Computed values

r²SCAN+rVV10 predicts that Zr(NMe2)4 adsorbed on amorphous HfO2 with 6.7 OH per nm² (coverage 0.84 per nm², reacted: ZrC8H25N4 (with H from the surface, on Hf and O)) (remark: not checked against measurements; one small patch, and a learned potential made the glass; other products may be lower) has a reaction energy for chemisorption from the gas, with reaction at the surface (negative = exothermic) of -2.98 eV.
RPBE-D3//r²SCAN+rVV10 predicts that HfCp(NMe2)3 adsorbed on α-quartz SiO2(0001) with 9.7 geminal silanols per nm² (coverage 0.70 per nm², reacted: HfC11H25N3 (with H2 from the surface, on O)) (remark: the same calculation in r2SCAN+rVV10 missed its lab check; other products may be lower) has a reaction energy for chemisorption from the gas, with reaction at the surface (negative = exothermic) of -1.86 eV.
RPBE-D3//r²SCAN+rVV10 predicts that HCl adsorbed on hydroxylated bixbyite In2O3(111), with 3.4 bridging OH per nm² (coverage 0.56 per nm², reacted: split into Cl (on In) and H (on O), 1 Cl-H bond opened) (remark: not checked against measurements; other products may be lower) has a reaction energy for chemisorption from the gas, with reaction at the surface (negative = exothermic) of -1.63 eV.
ωB97M-V//r²SCAN+rVV10 gives AlEt3 adsorbed on bare Si0.5Ge0.5(100), with buckled dimers (p(2×2)) (coverage 0.82 per nm², reacted: split into AlC4H10 (on Ge) and C2H5 (on Si), 1 Al-C bond opened) (remark: the same calculation in r2SCAN+rVV10 missed its lab check; one random arrangement of the alloy; counts from the monomer, though the vapour can be largely dimers; other products may be lower) a reaction energy for chemisorption from the gas, with reaction at the surface (negative = exothermic) of -2.94 eV.